LC-ωPBE-D3(BJ)/SMD//B3LYP-D4 with no outer waters predicts that the aqueous conversion of [Ce(C5H7O2)2(H2O)4]⁺ (square antiprismatic, doublet, ligand bound by 4 carbonyl O) to [Ce(C5H7O2)2(H2O)5]⁺ (capped square antiprismatic, doublet, ligand bound by 4 carbonyl O) (balanced by liquid water; ligand, in any protonation state: acetylacetonate) (remark: not checked against measurements) has a standard Gibbs energy change at 25 °C of 11.8 kJ/mol.
r²SCAN-D4/SMD//B3LYP-D4 with no outer waters gives the aqueous conversion of [Sn(HPO4)(OH)3(H2O)2]⁻ (octahedral, singlet, ligand bound by 1 phosphoryl O, protonated at phosphoryl O) to [Sn(H2PO4)(OH)4(H2O)]⁻ (octahedral, singlet, ligand bound by 1 phosphoryl O, protonated at phosphoryl O ×2) (balanced by liquid water; ligand, in any protonation state: phosphate) (remark: not checked against measurements) a standard Gibbs energy change at 25 °C of -1.8 kJ/mol.
LC-ωPBE-D3(BJ)/SMD//B3LYP-D4 with no outer waters predicts that the aqueous conversion of [CrO2(C2O4)(H2O)] (distorted trigonal bipyramidal, singlet, ligand bound by 2 carboxyl O) to [CrO2(C2HO4)(OH)] (tetrahedral, singlet, ligand bound by 1 carboxyl O, protonated at carboxyl O) (balanced by liquid water; ligand, in any protonation state: oxalate) (remark: not checked against measurements) has a standard Gibbs energy change at 25 °C of 2.1 kJ/mol.
ωB97M-V/SMD//B3LYP-D4 with no outer waters predicts that the aqueous conversion of [Bi(C6H6O7)(H2O)5]⁺ (distorted dodecahedral, singlet, ligand bound by 1 alcohol OH and 2 carboxyl O, protonated at carboxyl O and coordinated alcohol O) to [Bi(C6H6O7)(H2O)3]⁺ (pentagonal pyramidal, singlet, ligand bound by 1 alcohol OH and 2 carboxyl O, protonated at carboxyl O and coordinated alcohol O) (balanced by liquid water; ligand, in any protonation state: citrate) (remark: not checked against measurements) has a standard Gibbs energy change at 25 °C of -2.7 kJ/mol.
LC-ωPBE-D3(BJ)/SMD//B3LYP-D4 with no outer waters gives the aqueous conversion of [Mn(C2H4NO2)(OH)(H2O)3] (distorted octahedral, sextet, ligand bound by 1 amine N and 1 carboxyl O) to [Mn(C2H4NO2)(OH)(H2O)2] (trigonal bipyramidal, sextet, ligand bound by 1 amine N and 1 carboxyl O) (balanced by liquid water; ligand, in any protonation state: glycinate) (remark: not checked against measurements) a standard Gibbs energy change at 25 °C of -8.0 kJ/mol.
ωB97M-V/SMD//B3LYP-D4 with no outer waters predicts that the aqueous conversion of [Cu(NH3)3(H2O)3]³⁺ (octahedral, singlet) to [Cu(NH3)3(H2O)2]³⁺ (square pyramidal, singlet) (balanced by liquid water) (remark: not checked against measurements) has a standard Gibbs energy change at 25 °C of 6.9 kJ/mol.
ωB97M-V/SMD//B3LYP-D4 with no outer waters gives the aqueous conversion of [Co(C2HO4)(H2O)5]²⁺ (octahedral, singlet, ligand bound by 1 carboxyl O, protonated at carboxyl O) to [Co(C2HO4)(H2O)4]²⁺ (octahedral, quintet, ligand bound by 2 carboxyl O, protonated at carboxyl O) (balanced by liquid water; ligand, in any protonation state: oxalate) (remark: not checked against measurements) a standard Gibbs energy change at 25 °C of 44.4 kJ/mol.
r²SCAN-D4/SMD//B3LYP-D4 with no outer waters predicts that the aqueous conversion of [RuO2(C6H6O7)(H2O)] (trigonal bipyramidal, triplet, ligand bound by 1 alcohol O and 1 carboxyl O, protonated at carboxyl O ×2) to [RuO(C6H6O7)(OH)2] (square pyramidal, singlet, ligand bound by 1 alcohol O and 1 carboxyl O, protonated at carboxyl O ×2) (balanced by liquid water; ligand, in any protonation state: citrate) (remark: not checked against measurements) has a standard Gibbs energy change at 25 °C of -21.3 kJ/mol.
ωB97M-V/SMD//B3LYP-D4 with no outer waters gives the aqueous conversion of [Ru(C4H3O6)(OH)(H2O)2] (octahedral, triplet, ligand bound by 1 alcohol O and 2 carboxyl O, protonated at alcohol O) to [Ru(C4H4O6)(OH)2(H2O)] (trigonal bipyramidal, singlet, ligand bound by 1 alcohol O and 1 carboxyl O, protonated at alcohol O and carboxyl O) (balanced by liquid water; ligand, in any protonation state: L-tartrate) (remark: not checked against measurements) a standard Gibbs energy change at 25 °C of 9.1 kJ/mol.
PBE0-D3(BJ)/SMD//B3LYP-D4 with no outer waters predicts that the aqueous conversion of [La(C2H7O7P2)(H2O)7]²⁺ (capped square antiprismatic, singlet, ligand bound by 2 phosphoryl O, protonated at alcohol O and phosphoryl O ×3) to [La(C2H7O7P2)(H2O)6]²⁺ (dodecahedral, singlet, ligand bound by 2 phosphoryl O, protonated at alcohol O and phosphoryl O ×3) (balanced by liquid water; ligand, in any protonation state: 1-hydroxyethane-1,1-diphosphonate) (remark: not checked against measurements) has a standard Gibbs energy change at 25 °C of 4.8 kJ/mol.
ωB97M-V/SMD//B3LYP-D4 with no outer waters predicts that the aqueous conversion of [Zr(C3H6NO3)(OH)3(H2O)] (distorted octahedral, singlet, ligand bound by 1 amine N and 1 carboxyl O, protonated at alcohol O) to [Zr(C3H6NO3)(OH)3] (octahedral, singlet, ligand bound by 1 alcohol OH, 1 amine N and 1 carboxyl O, protonated at coordinated alcohol O) (balanced by liquid water; ligand, in any protonation state: L-serinate) (remark: not checked against measurements) has a standard Gibbs energy change at 25 °C of -2.3 kJ/mol.
ωB97M-V/SMD//B3LYP-D4 with 12 explicit outer waters and a learned potential's vibrations predicts that the aqueous conversion of [Zn(C6H18N4)(H2O)2]²⁺ (octahedral, singlet, ligand bound by 4 amine N) to [Zn(C6H18N4)(H2O)]²⁺ (trigonal bipyramidal, singlet, ligand bound by 4 amine N) (balanced by liquid water; ligand, in any protonation state: triethylenetetramine) (remark: not checked against measurements; unsure by about 10 kJ/mol) has a standard Gibbs energy change at 25 °C of 3.0 kJ/mol.
ωB97M-V/SMD//B3LYP-D4 with no outer waters gives the aqueous conversion of [Bi(SO4)(OH)(H2O)5] (distorted pentagonal bipyramidal, singlet, ligand bound by 1 sulfuryl O) to [Bi(SO4)(OH)(H2O)4] (pentagonal bipyramidal, singlet, ligand bound by 2 sulfuryl O) (balanced by liquid water; ligand, in any protonation state: sulfate) (remark: not checked against measurements) a standard Gibbs energy change at 25 °C of -10.0 kJ/mol.
r²SCAN-D4/SMD//B3LYP-D4 with no outer waters predicts that the aqueous conversion of [Hf(HPO4)2(OH)(H2O)2]⁻ (pentagonal bipyramidal, singlet, ligand bound by 4 phosphoryl O, protonated at phosphoryl O ×2) to [Hf(HPO4)(H2PO4)(OH)2(H2O)2]⁻ (pentagonal bipyramidal, singlet, ligand bound by 3 phosphoryl O, protonated at phosphoryl O ×3) (balanced by liquid water; ligand, in any protonation state: phosphate) (remark: not checked against measurements) has a standard Gibbs energy change at 25 °C of 5.6 kJ/mol.
r²SCAN-D4/SMD//B3LYP-D4 with no outer waters predicts that the aqueous conversion of [Sn(C5H7O2)(OH)(H2O)] (distorted seesaw, singlet, ligand bound by 2 carbonyl O) to [Sn(C5H7O2)(OH)] (trigonal pyramidal, singlet, ligand bound by 2 carbonyl O) (balanced by liquid water; ligand, in any protonation state: acetylacetonate) (remark: not checked against measurements) has a standard Gibbs energy change at 25 °C of -8.0 kJ/mol.
LC-ωPBE-D3(BJ)/SMD//B3LYP-D4 with no outer waters gives the aqueous conversion of [Zr(C3H7NO2)(OH)4(H2O)] (distorted octahedral, singlet, ligand bound by 1 carboxyl O, protonated at amine N) to [Zr(C3H6NO2)(OH)3(H2O)] (octahedral, singlet, ligand bound by 1 amine N and 1 carboxyl O) (balanced by liquid water; ligand, in any protonation state: β-alaninate) (remark: not checked against measurements) a standard Gibbs energy change at 25 °C of -13.5 kJ/mol.
LC-ωPBE-D3(BJ)/SMD//B3LYP-D4 with no outer waters predicts that the aqueous conversion of [Zr(C5H8NO4)(OH)3(H2O)] (distorted octahedral, singlet, ligand bound by 2 carboxyl O, protonated at amine N) to [Zr(C5H7NO4)(OH)2(H2O)2] (pentagonal bipyramidal, singlet, ligand bound by 1 amine N and 2 carboxyl O) (balanced by liquid water; ligand, in any protonation state: L-glutamate) (remark: not checked against measurements) has a standard Gibbs energy change at 25 °C of 6.5 kJ/mol.
PBE0-D3(BJ)/SMD//B3LYP-D4 with no outer waters gives the aqueous conversion of [RuO2(C4H4O6)(H2O)] (trigonal bipyramidal, triplet, ligand bound by 1 alcohol O and 1 carboxyl O, protonated at alcohol O and carboxyl O) to [RuO2(C4H4O6)(H2O)2] (octahedral, triplet, ligand bound by 1 alcohol O and 1 carboxyl O, protonated at alcohol O and carboxyl O) (balanced by liquid water; ligand, in any protonation state: L-tartrate) (remark: not checked against measurements) a standard Gibbs energy change at 25 °C of 21.9 kJ/mol.
LC-ωPBE-D3(BJ)/SMD//B3LYP-D4 with no outer waters gives the aqueous conversion of [Bi(C2H8N2)2(H2O)4]³⁺ (distorted dodecahedral, singlet, ligand bound by 4 amine N) to [Bi(C2H8N2)(C2H9N2)(OH)(H2O)2]³⁺ (pentagonal pyramidal, singlet, ligand bound by 3 amine N, protonated at amine N) (balanced by liquid water; ligand, in any protonation state: ethylenediamine) (remark: not checked against measurements) a standard Gibbs energy change at 25 °C of -10.4 kJ/mol.
r²SCAN-D4/SMD//B3LYP-D4 with no outer waters predicts that the aqueous conversion of [Cd(CH2N5)(OH)(H2O)4] (distorted octahedral, singlet, ligand bound by 1 ring N) to [Cd(CH2N5)(OH)(H2O)3] (trigonal bipyramidal, singlet, ligand bound by 1 ring N) (balanced by liquid water; ligand, in any protonation state: 5-aminotetrazolate) (remark: not checked against measurements) has a standard Gibbs energy change at 25 °C of 2.4 kJ/mol.
PBE0-D3(BJ)/SMD//B3LYP-D4 with no outer waters predicts that the aqueous conversion of [Sn(C6H4O2)2]²⁻ (distorted seesaw, singlet, ligand bound by 4 phenolic O) to [Sn(C6H4O2)2(H2O)]²⁻ (seesaw, singlet, ligand bound by 3 phenolic O) (balanced by liquid water; ligand, in any protonation state: catecholate) (remark: not checked against measurements) has a standard Gibbs energy change at 25 °C of 28.4 kJ/mol.
ωB97M-V/SMD//B3LYP-D4 with no outer waters predicts that the aqueous conversion of [Bi(C3H4N2)2(H2O)6]³⁺ (distorted dodecahedral, singlet, ligand bound by 2 ring N, protonated at ring N ×2) to [Bi(C3H4N2)2(H2O)4]³⁺ (octahedral, singlet, ligand bound by 2 ring N, protonated at ring N ×2) (balanced by liquid water; ligand, in any protonation state: pyrazole) (remark: not checked against measurements) has a standard Gibbs energy change at 25 °C of 0.8 kJ/mol.
ωB97M-V/SMD//B3LYP-D4 with no outer waters gives the aqueous conversion of [TiO(C5H7O2)2(H2O)] (distorted octahedral, singlet, ligand bound by 4 carbonyl O) to [TiO(C5H7O2)2] (square pyramidal, singlet, ligand bound by 4 carbonyl O) (balanced by liquid water; ligand, in any protonation state: acetylacetonate) (remark: not checked against measurements) a standard Gibbs energy change at 25 °C of -3.0 kJ/mol.
ωB97M-V/SMD//B3LYP-D4 with no outer waters gives the aqueous conversion of [CrO3(H3PO4)] (tetrahedral, singlet, ligand bound by 1 phosphoryl O, protonated at phosphoryl O ×3) to [CrO2(H2PO4)(OH)] (tetrahedral, singlet, ligand bound by 1 phosphoryl O, protonated at phosphoryl O ×2) (balanced by liquid water; ligand, in any protonation state: phosphate) (remark: not checked against measurements) a standard Gibbs energy change at 25 °C of 9.3 kJ/mol.